Simulation summary

Calculations on a C atom (bonded to 3 H and C; one of 3 alike) of intact adsorbed (3-aminopropyl)triethoxysilane on bare Cu(111) (coverage 0.67 per nm²) with PBEsol ΔSCF on r2SCAN+rVV10 geometries (remark: its lab check passed, but had no case like this) yield a C 1s core-level binding energy relative to E_F (calibrated against one experimental peak) of 284.58 eV. With rev-vdW-DF2 + harmonic transition-state theory, we obtain for near-surface diffusion of atomic O into the Ru(101̄0) slab (the most weakly bound atom of an adsorbed layer of 14.4 O atoms/nm² (10 per cell), with the others left on the surface, from its most stable site up to 2.15 Å deep to that 2.15 to 4.3 Å deep) (remark: not checked against measurements) a log₁₀ k (T = 200 °C, k in s⁻¹) of -10.6, a log₁₀ k (T = 300 °C, k in s⁻¹) of -6.5 and a log₁₀ k (T = 400 °C, k in s⁻¹) of -3.6. With HSE06 on r2SCAN geometries, we obtain for an O atom (of a hydroxyl; neighbours Ga at 1.90 Å (which has 4 O), Ga at 2.24 Å (5 O), Zn at 2.28 Å (4 O); H at 0.979 Å; 0.98 Å from the defect) at interstitial H (charge +1; as a hydroxyl; nearest metals Ga at 2.4 Å, Zn at 2.5 Å, Zn at 2.5 Å, Zn at 2.7 Å and Zn at 2.7 Å) in amorphous Ga-Zn-O with Ga:Zn = 1:2 (remark: such values missed their lab check; a learned potential made the glass; includes a lasting rearrangement of the glass; the sign means little, as η is near 1) a ¹⁷O NMR quadrupolar coupling parameter C_Q of -5.75 MHz and an asymmetry parameter η of the electric field gradient tensor of 0.95. With HSE, we obtain for Cd_W point defect in suspended monolayer 2H-WS₂ (remark: such sites, shapes and spins missed their lab check) a M_tot (spin only, q = +1) of 1 Bohr magnetons, a nearest-neighbor distance of the Cd atom (to S) in the +1 charge state of 2.60 Å, a q_Bader(Cd), charge state +1 of 0.89 e, a nearest-neighbor distance of the Cd atom (to S) in the 0 charge state of 2.61 Å, a q_Bader(Cd), charge state 0 of 0.91 e and a nearest-neighbor distance of the Cd atom (to S) in the -1 charge state of 2.60 Å. With HSE, we obtain for an Os-on-Zr substitution in monoclinic zirconia (charge +2, spin 1, about C1 symmetry, nucleus: Zr with 7 O at 2.04 to 2.27 Å, 3.46 Å from the atom with the most spin) (remark: hardly checked against measurements for such a metal; the isotropic part is numerically unsure by about 3 MHz; the isotropic part lacks core polarization) an isotropic ⁹¹Zr HFCC of -6.39 MHz. With HSE06 on r2SCAN geometries, we obtain for a Ga atom (bonded to 4 O; to 5 O without the defect; 2.89 Å from the defect) at interstitial H (charge -1; as a hydroxyl; nearest metals In at 2.8 Å, In at 2.9 Å, Ga at 2.9 Å, In at 3.0 Å and In at 3.1 Å) in amorphous In-Ga-O with In:Ga = 2:1 (remark: such values missed their lab check; a learned potential made the glass; metals trap two of the electrons, and in HSE06 such forms are almost never as stable as charge +1; includes a lasting rearrangement of the glass; the sign means little, as η is near 1) a ⁷¹Ga quadrupole coupling constant (C_Q) of -11.2 MHz. Calculations on Ge diffusion by exchange with a vacancy in hexagonal molybdenum phosphide (#187) (on P's site, paired with a vacancy of P) with r²SCAN (remark: not checked against measurements; activation energies built on it missed their lab check) yield a migration barrier within the (001) plane of 1.93 eV, an E_m (3D), upper bound of 4.07 eV and a highest transition-state energy among the impurity hops, referenced to the ground-state impurity–vacancy complex of 1.80 eV. Calculations on an O vacancy with added 2 H near the interface of SiO2 on the polar faces of GaN (0.7 Å into the amorphous SiO2 from interface 1, the Ga face, (0001), of GaN against SiO2) with r²SCAN (remark: one site in one model; a metastable level in HSE06; the same calculation in HSE06 missed its lab check) yield a +2/+1 CTL relative to the GaN VBM of 1.79 eV and a +1/0 CTL relative to the GaN VBM of 0.65 eV. With binary-encounter-Bethe (BEB) theory on G0W0 levels//ωB97X-D3(BJ), we obtain for gaseous WS (name: tungsten monosulfide) (remark: not checked against measurements; a ground state's spin is unsure) a total electron-impact ionization cross section Q_ion(50 eV) of 11.1 Å², a total electron-impact ionization cross section Q_ion(70 eV) of 10.9 Å², a total electron-impact ionization cross section Q_ion(100 eV) of 10.1 Å², a total electron-impact ionization cross section Q_ion(200 eV) of 7.49 Å², a total electron-impact ionization cross section Q_ion(500 eV) of 4.20 Å² and a total electron-impact ionization cross section Q_ion(1000 eV) of 2.50 Å². With HSE, we obtain for a N-on-O substitution complexed with a N-on-O substitution in HZO (#7) (polar orthorhombic phase, Hf and Zr in alternate (001) planes, charge +1, spin 1/2, on the O site with 1 Hf and 2 Zr at a mean 2.11 Å and the O site with 1 Hf and 2 Zr at a mean 2.11 Å, about C1 symmetry, nucleus: Hf with 6 O at 2.04 to 2.25 Å and 1 N at 2.34 Å, 3.18 Å from the atom with the most spin) (remark: the isotropic part lacks core polarization) an isotropic hyperfine coupling constant of ¹⁷⁷Hf of 81.7 MHz and a dipolar ¹⁷⁷Hf hyperfine coupling constant T (A∥ = a_iso + 2T) of 5.69 MHz. With r²SCAN, we obtain for an O atom (bonded to 4 In; 2.80 Å from the defect) at an O vacancy (charge 0; the missing O was bonded to 2 In and 1 Zn; nearest metals In at 1.2 Å, In at 2.1 Å, Zn at 2.2 Å, Zn at 3.1 Å and In at 3.4 Å) in amorphous In-Zn-O with In:Zn = 5:1 (remark: not checked against measurements; a learned potential made the glass; with the core hole its sign may differ) a ΔE_B(O 1s, initial state) with respect to the pristine-film O average of 0.39 eV and an initial-state contribution to the O 1s binding energy shift, referenced to the same atom with no defect present of 0.33 eV. Calculations on W on Al's site in wurtzite AlN (P63mc) (charge -1, spin 2, about Cs symmetry, nucleus: N with 3 Al at 1.85 to 1.87 Å and 1 W at 2.09 Å, 2.09 Å from the atom with the most spin) with PBEsol on HSE06 geometries (remark: sensitive to the k-mesh) yield a ¹⁴N isotropic hyperfine coupling constant of -0.27 MHz, a ¹⁴N anisotropic hyperfine constant b (A∥ = a + 2b) of -0.76 MHz, a ¹⁴N nuclear quadrupole coupling constant of 0.73 MHz and a ∫(ρ↑ − ρ↓) dV over the atom's Voronoi cell of 0.166 electrons. Calculations on an Al atom (bonded to 3 C, and to O of the surface) of intact adsorbed Al(tBu)3 on (101)-oriented α-cristobalite SiO₂ with a single-silanol surface concentration of 4.9 × 10¹⁴ cm⁻² (coverage 0.61 per nm²) with r2SCAN ΔSCF on r2SCAN+rVV10 geometries (remark: its lab check passed, but had no case like this; its calibration, in a metal, may not carry over) yield an Al 2p3/2 BE (vs. E_vac of the adsorbate-free surface, one-point calibration to experiment) of 77.59 eV. With ωB97M-V/SMD//B3LYP-D4, we obtain for the oxidation of the Ge–Ge bond in the Ge model cluster Ge(GeH₃)₂(OH)-GeH₃ by aqueous H₂SO₅ (3 further explicit waters, etchant at 1 mol/L, its parts already together, one-step oxidation) (remark: this method missed its lab check; B3LYP-D4 and ωB97M-V disagree, so the saddle may be misplaced; probably too high, as this functional overestimates saddles with a long O-O bond; ωB97M-V's barriers for Ge and SiGe are far above those from measured etch rates) a Gibbs energy of activation at 25 °C taken as the largest increase from the reactants or any preceding minimum of 107.7 kJ/mol and a lg(k/s⁻¹) per bond from Eyring theory at 25 °C and c(preassociated etchant) = 1 mol/L of -6.1. With r²SCAN, we obtain for one impact of a neutral 50 eV Ar atom on chlorinated m-HfO₂(1̄11) with 2.3 singly coordinated and 6.9 bridging Cl per nm² (incident along the normal, aimed at a point 0.1 Å from the highest Hf atom, on a line that passes 0.10 Å from Hf at the top and 1.27 Å from O 1.5 Å below the top, slab at 0 K, at the moment of the greatest force on the projectile) (remark: not checked against measurements; one trajectory, not a mean) a potential energy change ΔE_pot from the resting slab and far-off projectile of 39.32 eV. With TASK, we obtain for an O vacancy near the interface of m-HfO₂(001) on a-SiO₂ (6.2 Å into the amorphous SiO2 from interface 1) (remark: one site in one model; includes a wider rearrangement of the stack; the same calculation in HSE06 missed its lab check) a defect level (+2/0) measured from the valence band edge of monoclinic HfO₂ of 3.71 eV. With r2SCAN-D4/SMD//B3LYP-D4, we obtain for the attack of OH⁻ on SiF₃-OHf(OH)₃ (a cluster representing hafnium silicate) that breaks the Si–O bond in water (3 further explicit waters, etchant at 1 mol/L, associative path) (remark: this method missed its lab check; includes the metal's uptake of water; the metal may hold too few waters; forms with a further bridge, which can be much lower, were left out) a Gibbs free energy of the reactant complex relative to the separated reactants at 25 °C of -86.4 kJ/mol, a free energy of TS1 (Si–O formation with H transfer) relative to the isolated reactants at 25 °C of -66.6 kJ/mol, a relative free energy ΔG of the adduct IM1 at 25 °C (separated reactants taken as zero) of -99.3 kJ/mol, a TS2 free energy vs. free reactants (2 H transfers, 25 °C) of -68.0 kJ/mol, a Gibbs free energy of the second intermediate (adduct) relative to the separated reactants at 25 °C of -84.3 kJ/mol and a free energy of the third transition state (Si–O bond forming, hydrogen transfer) with respect to the isolated reactants at 25 °C of -60.8 kJ/mol. With r²SCAN, we obtain for a Zn atom (bonded to 4 O; 1.67 Å from the defect) at an O vacancy (charge 0; the missing O was bonded to 1 In and 3 Zn; nearest metals Zn at 1.7 Å, Zn at 1.9 Å, Zn at 2.0 Å, In at 2.6 Å and Zn at 3.1 Å) in amorphous In-Zn-O with In:Zn = 1:5 (remark: not checked against measurements; a learned potential made the glass; it may ionize in a larger cell; with the core hole its sign may differ) a ΔE_B(Zn 1s, initial state) with respect to the pristine-film Zn average of 0.36 eV and an initial-state contribution to the Zn 1s binding energy shift, referenced to the same atom with no defect present of 0.29 eV. With LAK on r2SCAN geometries, we obtain for an O atom (bonded to 3 Ga; 2.22 Å from the defect) at an O vacancy (charge 0; the missing O was bonded to 2 Ga and 1 Zn; nearest metals Ga at 1.4 Å, Zn at 1.9 Å, Ga at 2.0 Å, Ga at 3.3 Å and Ga at 3.4 Å) in amorphous Ga-Zn oxide (Ga:Zn = 1:1) (remark: such values missed their lab check; a learned potential made the glass) a ¹⁷O NMR quadrupolar coupling parameter C_Q of 5.99 MHz. With ωB97X-D3(BJ), we obtain for the product complex of the gas-phase ligand exchange Nb(CH3)3Cl2 + Zn(C2H5)2 → Nb(C2H5)(CH3)2Cl2 + Zn(C2H5)(CH3) (singlet) a Zn–C separation for the bond created by the reaction of 1.95 Å and a Mayer bond order of the new Zn–C bond made by the reaction of 1.04. Calculations on an O vacancy near the interface of a HfO₂ and SiO₂ bilayer on Si(001), HfO₂ outermost (0.1 Å into the amorphous HfO2 from interface 3, the second interface of SiO2 with HfO2, at a site bonded to 2 Hf + 1 Si) with HSE (remark: one site in one model) yield a net spin magnetic moment in charge state +2 of 0.00 Bohr magnetons and a closest Hf–Hf distance across the vacancy at charge +2 of 3.37 Å. With ωB97M-V/SMD//B3LYP-D4, we obtain for the aqueous oxidation of the Si-H bond of SiH2(CH3)-H (a cluster model of hydrogen-rich SiC or SiCO) by peracetic acid (3 further explicit waters, etchant at 1 mol/L, multistep oxidation) (remark: this method missed its lab check) a Gibbs free energy of the reactant complex relative to the separated reactants at 25 °C of 21.5 kJ/mol, a G_rel of the 1st TS (forming Si–O bond, 25 °C, zero at separated reactants) of 122.3 kJ/mol, a ΔG(separated reactants → intermediate adduct) at 25 °C of 114.3 kJ/mol, a ΔG(TS2) vs. separated reactants (O–H formation, Si–H and O–O scission, H transfer, 25 °C) of 141.8 kJ/mol and a G_rel of the product complex (25 °C, reference: infinitely separated reactants) of -409.0 kJ/mol. Calculations on an Ir-on-Al substitution in cubic InAl₃As₄ (indium aluminum arsenide) (#215) (an ordered alloy) with HSE yield a closest iridium–arsenic distance, charge state -1 of 2.40 Å, an Ir dopant offset from the lattice site at q = -1 of 0.19 Å, a closest iridium–arsenic distance, charge state -2 of 2.41 Å and an Ir dopant offset from the lattice site at q = -2 of 0.16 Å. With r2SCAN+rVV10, we obtain for a periodic (001) heterostructure of alternating CaTiO₃ and CaZrO₃ perovskite layers (1 and 1 cation planes in turn, stress-free) (remark: not checked against measurements) an energy of formation from the perovskites, 0.5 CaTiO₃ + 0.5 CaZrO₃ of 77.2 meV per formula unit. With r²SCAN, we obtain for Zr at the coincidence interface of Cu(111) with Al-terminated wurtzite AlN(0001) (one solute atom per 0.72 nm², matched at 13:9 surface cells, rotated by 13.9°, AlN strained by -2.2% and -2.2%) (remark: not checked against measurements; an idealized interface, with no sites tried inside the AlN; the conductor would break within itself first) a free-surface segregation energy of a substitutional solute in copper, segregated to the Cu fracture surface (negative if bound) of -0.37 eV. Calculations on O diffusion along the coincidence interface of Ir(111) with O-terminated α-quartz SiO2(0001) (matched at 13:4 surface cells, rotated by 13.9°, SiO2 strained by -0.4% and -0.4%) with RPBE (remark: the same calculation in r2SCAN missed its lab check; an idealized interface; metastable, as the host can rebuild around the defect; may depend on the cell's width) yield an activation energy for migration of interstitial O along [1̄01] of 1.04 eV and an activation energy for migration of interstitial O along [12̄1] of 1.04 eV. Calculations on the reaction Cu(Me-amd)* → Cu(CH3NC(CH3)NCH2)* + H* on Al-terminated θ-CuAl2(001) precovered with 16.4 H per nm² (1.46 nm² cell, Me-amd: N,N'-dimethylacetamidinate) with harmonic transition-state theory on r2SCAN+rVV10//rev-vdW-DF2 (remark: the same calculation in rev-vdW-DF2 missed its lab check on clean surfaces' barriers; the barrier may be too high, as the path starts above the reactants' lowest state; the surface itself rearranges; the layer rearranges into a higher form than its reference, and a lower one may exist; the search may have missed a lower arrangement of the layer; may include a further rebuilding of the surface; may be too fast, as any rise to the separated fragments isn't counted) yield a common logarithm of the reaction probability per surface collision from the gas phase at 300 °C, layer blocking not included of 0.0. With rev-vdW-DF2 + harmonic transition-state theory, we obtain for inward diffusion of C at the Al-terminated Al3Ta(110) surface (1.4 C atoms/nm², from its most stable site up to 2.15 Å deep to that 2.15 to 5 Å deep) (remark: not checked against measurements; a whole plane shifted sideways, so it may depend on the slab's size; a lower route may have been missed) a log₁₀ k (T = 200 °C, k in s⁻¹) of -13.2, a log₁₀ k (T = 300 °C, k in s⁻¹) of -8.6 and a log₁₀ k (T = 400 °C, k in s⁻¹) of -5.4. With HSE, we obtain for a Ca-on-Ga substitution complexed with a N vacancy in wurtzite gallium nitride (charge +1, spin 1/2, about Cs symmetry, nucleus: Ga with 3 N at 1.88 to 1.90 Å, with the most spin, mean of 2 alike) a C_Q(⁶⁹Ga) of 78.1 MHz, a η_Q of 0.12, a ∫(ρ↑ − ρ↓) dV over the atom's Voronoi cell of 0.187 electrons, an integrated s spin density inside the atomic PAW sphere of 0.007 electrons, a net p-electron spin within the atom's projector augmented-wave sphere of 0.050 electrons and a N_d↑ − N_d↓ in the atom's PAW sphere of 0.010 electrons. Calculations on the gas-phase ion-pair formation e⁻ + TeCl(OSiMe3) → Te(OSiMe3)⁺ + Cl⁻ + e⁻ with PBE0-D3(BJ)//ωB97X-D3(BJ) (remark: not checked against measurements) yield a thermochemical reaction threshold ΔE(0 K) of 7.04 eV. Calculations on a Ga vacancy near the interface of SiO2 on the polar faces of Al0.25Ga0.75N (5.8 Å into the Al0.25Ga0.75N from interface 1, the metal face, (0001), of Al0.25Ga0.75N against SiO2, at a site bonded to 4 N, Fermi level at the VBM of Al0.25Ga0.75N, against α-Ga) with HISS (remark: one site in one model; the defect moves or rebonds away from this site; not converged with the cell's size; an unsure charge correction; a hybrid's energy for a metal is a doubtful reference; not checked against measurements) yield a formation energy, charge state +4 of 3.50 eV. Calculations on the aqueous conversion of [WF4(H2O)2] (octahedral, triplet) to [WF4(H2O)3] (capped trigonal prismatic, triplet) (balanced by liquid water) with LC-ωPBE-D3(BJ)/SMD//B3LYP-D4 with no outer waters (remark: not checked against measurements) yield a standard Gibbs energy change at 25 °C of 50.3 kJ/mol.